DFT results

bare germanium (001) wafer surface, 2×1 reconstructed, reaction Ga (adatom) + Ge (top layer) → Ga (top layer) + Ge (adatom) (incorporation of an adatom), cell cross-section 2.56 nm² parallel to the surface by r²SCAN+rVV10 => mean length of the Ga atom's bonds to the host (as an adatom) 2.66 Å, mean length of the Ga atom's bonds to the host (in the top layer) 2.45 Å
biaxially strained (+1.5%) clean Si(001)-(2×1), reaction Ga (adatom) + Si (top layer) → Ga (top layer) + Si (adatom) (incorporation of an adatom), cell cross-section 2.44 nm² parallel to the surface by r²SCAN+rVV10 => mean length of the Ga atom's bonds to the host (as an adatom) 2.60 Å, mean length of the Ga atom's bonds to the host (in the top layer) 2.39 Å
H-covered AlN(0001), neutral Ga atom on Al's site, H on three top atoms in four, 1.00 nm² cell by r²SCAN+rVV10 => mean length of the Ga atom's bonds to the host (in the top atomic layer (a covered site)) 1.99 Å, mean length of the Ga atom's bonds to the host (in the top atomic layer (a threefold site)) 1.88 Å, mean length of the Ga atom's bonds to the host (in the third atomic layer) 1.95 Å, mean length of the Ga atom's bonds to the host (in the fifth atomic layer) 1.95 Å